{"compound": "Mg3Ag3Zn2", "space_group": "Immm", "method": "r²SCAN", "unscreened plasma energy of free electrons [eV]": 7.93, "least unscreened plasma energy over polarisations [eV]": 7.66, "lowest plasmon [eV]": 9.24, "plasmonic quality −ε1/ε2 at 633 nm": 1.0, "sunlight absorbed by an opaque piece [%]": 20, "daylight through a 10 nm film [%]": 20}
{"compound": "TlSrLaBr6", "space_group": "No. 163", "method": "r2SCAN+rVV10", "computed least direct gap [eV]": 3.75, "computed band gap with spin-orbit coupling [eV]": 3.64}
{"compound": "CrRhAsO6", "space_group": "P-31c", "method": "r2SCAN+U", "net magnetic moment [μB per atom]": 0.22}
{"compound": "C10H16Cl4N6Pd", "space_group": "No. 2", "method": "r2SCAN+rVV10", "hole mass (at 21° from [1−10]) [m_e]": 3.1, "hole mass (at 13° from [110]) [m_e]": 4.3}